First-principles data

We ran r2SCAN on BaAgIn2 (R3m) and found that its absorption of a small sphere in water (400 to 700 nm) is 17 μm²/μm³ and its absorption of a small sphere in water (700 to 1350 nm) is 7.6 μm²/μm³.
When Pd2Pt5B2 (P-1) is calculated with r2SCAN, the absorption of a small sphere in water (400 to 700 nm) is 20 μm²/μm³ and the absorption of a small sphere in water (700 to 1350 nm) is 3.9 μm²/μm³.
When Ca3In9Mg2 (Immm) is calculated with r2SCAN, the absorption of a small sphere in water (400 to 700 nm) is 10 μm²/μm³ and the absorption of a small sphere in water (700 to 1350 nm) is 4.4 μm²/μm³.
We ran r2SCAN on Ge3SSe2Y6 (C2/m) and found that its absorption of a small sphere in water (400 to 700 nm) is 15 μm²/μm³ and its absorption of a small sphere in water (700 to 1350 nm) is 6.5 μm²/μm³.
When InRh4SnZn2 (P4/mmm) is calculated with r2SCAN, the absorption of a small sphere in water (400 to 700 nm) is 17 μm²/μm³ and the absorption of a small sphere in water (700 to 1350 nm) is 6.1 μm²/μm³.
When Cu2Ga3Y3 (Cmcm) is calculated with r2SCAN, the absorption of a small sphere in water (400 to 700 nm) is 22 μm²/μm³ and the absorption of a small sphere in water (700 to 1350 nm) is 6.0 μm²/μm³.
When PRu2Ta (Pnma) is calculated with r2SCAN, the absorption of a small sphere in water (400 to 700 nm) is 6.4 μm²/μm³ and the absorption of a small sphere in water (700 to 1350 nm) is 2.0 μm²/μm³.
When FeSi2 (C2/m) is calculated with r2SCAN, the absorption of a small sphere in water (400 to 700 nm) is 4.6 μm²/μm³ and the absorption of a small sphere in water (700 to 1350 nm) is 0.92 μm²/μm³.